According to HISS, a-Al2O3/a-SiO2 interface with a nearby oxygen vacancy (1.2 Å deep in a-Al2O3, measured from interface 1) (remark: one site in one model; a metastable level in HSE06; includes a wider rearrangement of the stack; the same calculation in HSE06 missed its lab check) has an E(+1/0) − E_V, with E_V of amorphous Al2O3 of 4.13 eV.

According to hybrid DFT (HSE06), a Ga vacancy near the Al2O3/In0.5Ga0.5As(001) (As-terminated) interface (d = 8.3 Å from interface 1 on the In0.5Ga0.5As side, upper In0.5Ga0.5As (001) face with As termination contacting Al2O3, 4×As coordination) (remark: one site in one model; one charge is only metastable; the defect moves or rebonds away from this site; not converged with the cell's size; this method missed its lab check) has an E(+1/-3) − E_V, with E_V of amorphous Al2O3 of 4.63 eV and a separation between the amorphous Al2O3 conduction-band edge and the +1/-3 trap level, E_C − E_t of 0.81 eV.

According to hybrid DFT (HSE06), interstitial H near the interface of amorphous Al2O3 on ZnO(11-20) (distance to interface 1 = 2.7 Å, in a-Al2O3, CN(O) = 1 at q = +1, CN(Al) = 2 at q = -1) (remark: one site in one model; one charge is only metastable; not converged with the cell's size; this method missed its lab check) has an E(+1/-1) − E_V, with E_V of amorphous Al2O3 of 3.66 eV and a separation between the amorphous Al2O3 conduction-band edge and the +1/-1 trap level, E_C − E_t of 1.78 eV.